Q: What does LDA on r2SCAN+rVV10 geometries give for a nitrogen vacancy point defect sitting on the 180° wall between polar domains, wall plane (10-10), in AlN with the wurtzite (B4) structure (the zigzag inversion boundary IDB*, at +2% biaxial strain across the polar axis, charge +1, one defect per 93 Å² of wall) (remark: not checked against measurements; uncorrected for its images' field, which can attract the wall)?
A: The binding energy of the defect to the domain wall, positive for attraction is 0.175 eV and the absolute energy difference between the two domains is 0.000 eV.

Q: What does r2SCAN on r2SCAN+rVV10 geometries give for Nb in place of Ga at the 180° domain wall on (21-30) in wurtzite GaN (an IDB* with a kink every 2½ cells, whose step moves those kinks, charge +2, one defect per 87 Å² of wall) (remark: not checked against measurements; uncorrected for its images' field, which can attract the wall)?
A: The binding energy of the defect to the domain wall, positive for attraction is 0.198 eV and the absolute energy difference between the two domains is 0.000 eV.

Q: What does r2SCAN on r2SCAN+rVV10 geometries give for 180° domain wall on (010) in ferroelectric orthorhombic Pca2_1 ZrO2 with N substituted for O at the wall (with the tetragonal pattern reversed and the polar layers in register, which is locally Pbca, charge -1, defect at (0.25, 0.75, 0.25) of the non-polar parent's cell, 3-fold O site, one defect per 54 Å² of wall) (remark: not checked against measurements; uncorrected for its images' field, which can attract the wall)?
A: The binding energy of the defect to the domain wall, positive for attraction is 0.058 eV and the absolute energy difference between the two domains is 0.000 eV.

Task: estimate the PBEsol on r2SCAN+rVV10 geometries result for Zr substituting for Al at the 180° domain wall on (10-10) in wurtzite AlN (the zigzag inversion boundary IDB*, charge +1, one defect per 93 Å² of wall) (remark: not checked against measurements; uncorrected for its images' field, which can attract the wall).
Answer: binding energy of the defect to the domain wall, positive for attraction 0.032 eV and absolute energy difference between the two domains 0.000 eV

Q: What does PBEsol on r2SCAN+rVV10 geometries give for Al in place of Ga at the 180° domain wall on (10-10) in wurtzite GaN (the zigzag inversion boundary IDB*, charge 0, one defect per 99 Å² of wall) (remark: not checked against measurements)?
A: The binding energy of the defect to the domain wall, positive for attraction is 0.051 eV and the absolute energy difference between the two domains is 0.000 eV.

Task: estimate the r2SCAN on r2SCAN+rVV10 geometries result for 180° domain wall on (010) in ferroelectric orthorhombic Pca2_1 Hf0.5Zr0.5O2 with Al substituted for Hf at the wall (with the tetragonal pattern reversed and the polar layers in register, which is locally Pbca, cations ordered in planes that alternate along c, at +1% biaxial strain across the polar axis, charge -1, defect at (0, 0, 0) of the non-polar parent's cell, one defect per 53 Å² of wall) (remark: not checked against measurements; uncorrected for its images' field, which can attract the wall).
Answer: binding energy of the defect to the domain wall, positive for attraction 0.001 eV and absolute energy difference between the two domains 0.001 eV

Task: estimate the LDA on r2SCAN+rVV10 geometries result for Y in place of Hf paired with a vacancy of O at the 180° domain wall on (010) in polar orthorhombic (Pca21) HfO2 (with the tetragonal pattern reversed and the polar layers in register, which is locally Pbca, charge +1, defect at (0, 0, 0) and (0.25, -0.25, -0.25) of the non-polar parent's cell, 3-fold O site, one defect per 53 Å² of wall) (remark: not checked against measurements; uncorrected for its images' field, which can attract the wall).
Answer: binding energy of the defect to the domain wall, positive for attraction 0.004 eV and absolute energy difference between the two domains 0.205 eV

Task: estimate the r2SCAN+rVV10 result for Mg in place of Ti paired with a vacancy of O at the head-to-tail 90° domain wall on (101) in tetragonal PbTiO3 (charge 0, defect at (0.5, 0.5, 0.5) and (0.5, 0.5, 0) of the non-polar parent's cell, one defect per 89 Å² of wall) (remark: not checked against measurements).
Answer: binding energy of the defect to the domain wall, positive for attraction 0.325 eV and absolute energy difference between the two domains 0.111 eV

Q: What does LDA on r2SCAN+rVV10 geometries give for a vacancy of O at the 180° domain wall on (010) in polar orthorhombic (Pca21) Hf0.5Zr0.5O2 (with the tetragonal pattern reversed and the polar layers in register, which is locally Pbca, cations ordered in planes that alternate along c, charge +2, defect at (0.25, 0.25, 0.25) of the non-polar parent's cell, 4-fold O site, one defect per 53 Å² of wall) (remark: not checked against measurements; uncorrected for its images' field, which can attract the wall)?
A: The binding energy of the defect to the domain wall, positive for attraction is -0.002 eV and the absolute energy difference between the two domains is 0.077 eV.

Q: What does HSE06 on r2SCAN+rVV10 geometries give for 180° domain wall on (010) in ferroelectric orthorhombic Pca2_1 HfO2 with H substituted for O at the wall (with the tetragonal pattern kept and the polar layers in register, charge +1, defect at (0.25, 0.25, 0.25) of the non-polar parent's cell, 4-fold O site, one defect per 53 Å² of wall) (remark: not checked against measurements; uncorrected for its images' field, which can attract the wall)?
A: The binding energy of the defect to the domain wall, positive for attraction is 0.467 eV and the absolute energy difference between the two domains is 0.001 eV.

Task: estimate the PBEsol on r2SCAN+rVV10 geometries result for an Sc_Al + V_N complex at the (10-10)-plane 180° domain wall in wurtzite AlN (the zigzag inversion boundary IDB*, charge +1, defect at (0.333, 0.667, 0) and (-0.333, 0.333, 0) of the non-polar parent's cell, one defect per 93 Å² of wall) (remark: not checked against measurements; uncorrected for its images' field, which can attract the wall).
Answer: binding energy of the defect to the domain wall, positive for attraction 0.300 eV and absolute energy difference between the two domains 0.000 eV

Task: estimate the PBEsol on r2SCAN+rVV10 geometries result for 180° domain wall on (100) in ferroelectric orthorhombic Pca2_1 HfO2 with Ti substituted for Hf at the wall (with the tetragonal pattern kept and the polar layers in register, charge 0, defect at (0, 0, 0) of the non-polar parent's cell, one defect per 51 Å² of wall) (remark: not checked against measurements; the fixed cell favours places midway through a step).
Answer: binding energy of the defect to the domain wall, positive for attraction 0.121 eV

Q: What does r2SCAN on r2SCAN+rVV10 geometries give for a proton bound to N at the 180° domain wall on (10-10) in wurtzite AlN (the zigzag inversion boundary IDB*, charge +1, one defect per 185 Å² of wall) (remark: not checked against measurements; uncorrected for its images' field, which can attract the wall)?
A: The binding energy of the defect to the domain wall, positive for attraction is 0.528 eV and the absolute energy difference between the two domains is 0.000 eV.

Task: estimate the HSE06 on r2SCAN+rVV10 geometries result for a vacancy of O at the 180° domain wall on (010) in polar orthorhombic (Pca21) HfO2 (with the tetragonal pattern reversed and the polar layers in register, which is locally Pbca, charge +2, defect at (0.25, 0.75, 0.25) of the non-polar parent's cell, 3-fold O site, one defect per 106 Å² of wall) (remark: not checked against measurements; uncorrected for its images' field, which can attract the wall).
Answer: binding energy of the defect to the domain wall, positive for attraction -0.003 eV and absolute energy difference between the two domains 0.002 eV

Q: What does r2SCAN on r2SCAN+rVV10 geometries give for Y substituting for Ga at the 180° domain wall on (21-30) in wurtzite GaN (an IDB* with a kink every 2½ cells, whose step moves those kinks, charge 0, one defect per 87 Å² of wall) (remark: not checked against measurements)?
A: The binding energy of the defect to the domain wall, positive for attraction is 0.149 eV and the absolute energy difference between the two domains is 0.000 eV.

Task: estimate the LDA on r2SCAN+rVV10 geometries result for Mg_Hf–V_O complex at the 180° (010) domain wall in orthorhombic Pca2_1 Hf0.5Zr0.5O2 (with the tetragonal pattern reversed and the polar layers in register, which is locally Pbca, cations ordered in planes that alternate along c, charge 0, defect at (0, 0, 0) and (0.25, -0.25, 0.25) of the non-polar parent's cell, 3-fold O site, one defect per 53 Å² of wall) (remark: not checked against measurements).
Answer: binding energy of the defect to the domain wall, positive for attraction 0.032 eV and absolute energy difference between the two domains 0.001 eV